Compound; Symmetry; System; Method; Remark; Result
a-InGaZnO₄ at a low density of 4.75 g/cm³; -; "In atom (neighbours O at 2.09, 2.18, 2.21, 2.29 and 2.29 Å; nearest metal Ga at 2.96 Å; 1.85 Å from the defect) at an O vacancy (charge +2; the missing O was bonded to 2 In and 1 Ga; nearest metals In at 1.9 Å, In at 2.5 Å, Ga at 2.7 Å, Ga at 3.4 Å and In at 3.8 Å)"; r²SCAN; "not checked against measurements; a learned potential made the glass; without the cell's charged background, about 0.2 eV higher per unit of positive charge; with the core hole its sign may differ"; "initial-state In 1s binding energy relative to the average for indium in the defect-free film 1.25 eV; In 1s binding energy shift in the initial-state approximation, relative to the same atom without the defect 0.75 eV"
amorphous phase of In-Ga-Zn-O with 1:2:1 cation stoichiometry; -; "O atom (bonded to 3 Ga; 2.56 Å from the defect) at interstitial H (charge +1; as a hydroxyl; nearest metals Ga at 2.4 Å, Ga at 2.4 Å, Ga at 2.7 Å, Ga at 2.8 Å and Ga at 3.2 Å)"; HSE06 on r2SCAN geometries; "such values missed their lab check; a learned potential made the glass; includes a lasting rearrangement of the glass"; NQCC C_Q for ¹⁷O 5.02 MHz
short-circuited metal-insulator-metal stack (metal: Au(111), insulator: wurtzite Al₀.₆₇Sc₀.₃₃N(0001)); -; abrupt-interface single-domain slab with 8 cation planes, minority cations forming ordered zigzag chains, film lattice imposed in plane on fcc Au, polarization directed toward higher plane numbers; r2SCAN+rVV10; "not checked against measurements; an electrode reconstructed"; "out-of-plane polar cation–anion displacement in cation layer 7 0.46 Å; out-of-plane polar cation–anion displacement in cation layer 8 0.52 Å"
zinc-blende GeSi; -; Mg_Ge center, ordered structure, -2 charge state; r²SCAN; -; isotropic on-site force constant of Mg 9.0 eV/Å²
amorphous Al₂O₃ with 7.2 OH groups/nm²; -; "surface O atom (bonded to 3 Al; accepting an H bond from O; 2.9 Å below the adsorbate-free surface's top heavy atom) beside intact adsorbed SiH2Cl2, coverage 0.90 × 10¹⁴ cm⁻²"; HSE06 ΔSCF on r2SCAN+rVV10 geometries; "its lab check passed, but had no case like this; one small patch, and a learned potential made the glass; the surface is metastable, as it has a lower form; a bond of the surface opens"; "oxygen 1s ionisation energy referred to the adsorbate-free surface's vacuum level after calibration against a single measured line 536.01 eV; oxygen 1s core-electron binding energy shift (ΔCEBE) from the same level in the substrate 0.02 eV"
gaseous AsHBr; -; name: bromohydridoarsenic; B2GP-PLYP-D3(BJ)//ωB97X-D3(BJ); not checked against measurements; "vertical ionization potential 8.78 eV; AIE 8.72 eV; EA (vertical) 1.39 eV; adiabatic electron affinity (EA_a) 1.54 eV; vertical photodetachment energy of the anion 1.60 eV"
reaction Zr(CH3)* → Zr(CH2)* + H* on Si-terminated ZrSi2(021) (axes c < a < b); -; -; rev-vdW-DF2; "this method missed its lab check; the barrier may be too low, as DFT didn't follow the whole path"; ETS − EIS, with the adsorbed reactant as initial state 1.01 eV
bare Mo(110) surface; -; Sn atom (bonded to 4 N, and to 2 Mo of the surface) of intact adsorbed Sn(NMe2)4, coverage 0.89 × 10¹⁴ cm⁻²; PBEsol ΔSCF on r2SCAN+rVV10 geometries; "not checked against measurements; at best metastable, as a reacted form is lower"; core-level Sn 3d5/2 binding-energy shift (relative to Sn bonded to 4 N in gaseous Sn(NMe2)4, after adding the adsorbate-free surface's work function) -1.21 eV
amorphous SiO₂ with 4.1 OH/nm²; -; "reaction [C2H2N3]* + Ru(EtCp)2 → EtCp* + [C2H2N3]Ru(EtCp) (Ru(EtCp)2 = bis(ethylcyclopentadienyl)ruthenium) at a full inhibitor layer of 1,2,4-triazole (bound by triazole + OH* → C2H2N3* + H2O; 3.4 per nm²), 1.45 nm² periodic slab, gas held at 10 Pa"; transition-state theory on r2SCAN+rVV10; "not checked against measurements; one patch of a glass that a learned potential made; the by-product is still bonded; the slab has a lower form; with estimated vibrations"; "Ea for desorption of the gaseous product (Arrhenius, 250 °C) 1.12 eV; log₁₀ of the Arrhenius prefactor for desorption of the gaseous reaction product, in s⁻¹, at 250 °C 19.2; log10 k_des (k_des in s⁻¹) for the gaseous product at 250 °C 8.4"
gas-phase proton-transfer reaction NbI₅ + N₂H₄ → Nb(NH₂NH)I₄ + HI; -; -; ωB97M-V//ωB97X-D3(BJ); -; "κ_Eck at 100 °C for the highest-lying TS 1; κ_Eck at 200 °C for the highest-lying TS 1; κ_Eck at 300 °C for the highest-lying TS 1; κ_Eck at 400 °C for the highest-lying TS 1"
gaseous Ti(NO3)4; -; from the crystal with space group P21/c, 4 formula units per primitive cell; rev-vdW-DF2; -; "dipole moment μ 0.00 D; lowest ω_harm 56 cm⁻¹; mean Ti–O bond distance 2.087 Å"
the aqueous cleavage of the Si-Si bond of SiF2-Si on an edge of a ten-atom cage cut from silicon and capped with H, as on a (100) face (a cluster model of silicon) by HF2⁻; -; 3 further explicit waters, etchant at 1 mol/L, associative path; LC-ωPBE-D3(BJ)/SMD//B3LYP-D4; this method missed its lab check; "ΔG(separated reactants → reactant complex) at 25 °C 31.2 kJ mol⁻¹; G_rel of the 1st TS (forming Si–F bond, 25 °C, zero at separated reactants) 33.8 kJ mol⁻¹; ΔG(INT1, adduct) at 25 °C relative to separated reactants 3.7 kJ mol⁻¹; relative Gibbs energy ΔG of INT2 (bond cleaved, incoming group bound to the central atom, 25 °C, separated reactants as zero) 64.2 kJ mol⁻¹; TS3 free energy referenced to the free reactants (H transfer, 25 °C) 57.4 kJ mol⁻¹; ΔGPC relative to isolated reactants (T = 25 °C) -99.9 kJ mol⁻¹"
MeSH adsorbed on bare RuO2(110); -; coverage 0.85 per nm², reacted: split into CH3S (on Ru) and H (on O), 1 S-H bond opened; r2SCAN+rVV10; "this method missed its lab check; the slab's magnetism is unchecked; the slab's magnetism is probably much exaggerated; other products may be lower"; reactive chemisorption energy, gas-phase reference (negative = exothermic) -2.34 eV
wurtzite GaN; P63mc; interstitial N, charge +1, spin 1, about Cs symmetry, nucleus: Ga with 4 N at 1.92 to 1.95 Å, 4.58 Å from the atom with the most spin, mean of 2 alike; r2SCAN on HSE06 geometries; "the isotropic part lacks core polarization; in a test radical the isotropic part was over 25% off the all-electron value"; "⁶⁹Ga isotropic hyperfine coupling 8.03 MHz; Ga-69 dipolar hyperfine constant A_dip (A∥ = A_iso + 2A_dip) 1.01 MHz"
β-Si₃N₄ (0001) facet functionalized with NH₂ at 6.0/nm² and NH at 6.0/nm²; -; "N atom (in C6H18HfN3; bonded to 2 C and Hf; accepting an H bond from N; one of 3 alike) of the adsorbed product of the step N-H* + HfCp(NMe2)3 → N-Hf(NMe2)3* + CpH, coverage 0.67 × 10¹⁴ cm⁻²"; PBEsol ΔSCF on r2SCAN+rVV10 geometries; "not checked against measurements; the product may have lower forms"; N 1s BE shift with respect to N attached to 2 C and one Hf in the free CpHf(NMe2)3 molecule -1.67 eV
Ru(chd)(CO)3 adsorbed on Ru(0001) precovered with 7.5 H per nm²; -; 1.59 nm² cell, chd: 1,3-cyclohexadiene; optB88-vdW//rev-vdW-DF2; the same calculation in rev-vdW-DF2 missed its lab check on clean surfaces; "Ead (negative = bound) -3.23 eV; ΔE_ads relative to the clean surface (positive = weaker adsorption) 0.21 eV"
Cl₂ precursor or reactant on an unpassivated monoclinic HfO₂(1̄11) surface; -; coverage 0.76 per nm², reacted: split into Cl (on O) and Cl (on Hf), 1 Cl-Cl bond opened; rev-vdW-DF2//r2SCAN+rVV10; "not checked against measurements; other products may be lower"; reactive chemisorption energy, gas-phase reference (negative = exothermic) -1.20 eV
gas-phase reaction Zr(NEtMe)4 + H2O → Zr(NEtMe)3(OH) + HNEtMe; -; -; ωB97M-V//PBE0-D3(BJ); "not checked against measurements; the reactants first form a complex; the barrier from the reactants' complex may be much higher"; "one-step enthalpic barrier at 298 K, measured from the isolated reactants -30.3 kJ mol⁻¹; single-step activation free energy from separated reactants at 298 K and 1 bar 18 kJ mol⁻¹; single-step activation free energy from separated reactants at 500 K and 1 bar 51 kJ mol⁻¹; single-step activation free energy from separated reactants at 700 K and 1 bar 84 kJ mol⁻¹"
aqueous Si–N bond cleavage by H2O, assisted by H₃PO₄, in the hydrogen-rich nitride or polysilazane cluster model SiH(NH₂)₂-NHSiH₃; -; associative pathway, 3 additional explicit waters, etchant concentration 1 mol/L; PBE0-D3(BJ)/SMD//B3LYP-D4; this method missed its lab check; ΔGPC relative to isolated reactants (T = 25 °C) -99.9 kJ mol⁻¹
the reaction Al(CH3)3* + TiCl4* → Al(CH3)3Cl* + TiCl3* on Al-terminated γ-TiAl(110); -; -; RPBE//rev-vdW-DF2; "only an estimate, as no saddle converged; further bonds break past the saddle"; activation barrier with respect to the separately adsorbed reactants 1.74 eV
cubic CoSi₂; Fm3̄m; Pᵢ center; r²SCAN; "not checked against measurements; a host atom left its site as it relaxed"; "formation energy relative to the most stable P site in the extreme Co-rich limit, where a native defect has zero formation energy 1.41 eV; formation energy relative to the most stable P site in the extreme Si-rich limit, where a native defect has zero formation energy 1.33 eV; relative formation energy of P (most stable site = 0) at chemical potentials midway between the two limits 1.18 eV"
gas-phase electron-impact dissociative ionization Co(allyl) + e⁻ → Co⁺ + allyl + 2e⁻; -; -; r2SCAN-D4//ωB97X-D3(BJ); not checked against measurements; thermochemical threshold Eth(0 K) 9.80 eV
pristine W(110); -; "reaction [C2H3O2]* + HfCl4 → Cl* + [C2H3O2]HfCl3* at a full inhibitor layer of acetic acid (bound by AcOH → C2H3O2* + ½ H2; 7.4 per nm²), 1.48 nm² periodic slab, gas held at 10 Pa"; transition-state theory on optB88-vdW//r2SCAN+rVV10; "not checked against measurements; a chelated product may be lower; an unconfirmed saddle; with estimated vibrations"; "log10 of the net rate per site in s⁻¹ at 150 °C, for this reaction in the absence of competing ones -25.6; log10 of the net rate per site in s⁻¹ at 250 °C, for this reaction in the absence of competing ones -21.0; log10 of the net rate per site in s⁻¹ at 350 °C, for this reaction in the absence of competing ones -17.8"
amorphous hydrogenated silicon carbide (a-SiC:H) containing 42 at.% hydrogen (Si₄₀C₄₄H₆₀ model); -; one CH4 molecule, at the bottleneck of one simulation cell, centered 1.52 Å from the nearest atom of the unperturbed glass, shortest guest–host contact H···H 1.77 Å; r2SCAN+rVV10; "not checked against measurements; the glass is a bond-switching model; a lower path may be missing"; "permeation activation energy EP (maximum along the most favorable pathway through the glass, measured from the free gas) 1.45 eV; activation energy for diffusion, from the most stable site to the top of the easiest path through the glass 1.58 eV; ΔE_ZPE for the barrier to permeation 0.13 eV"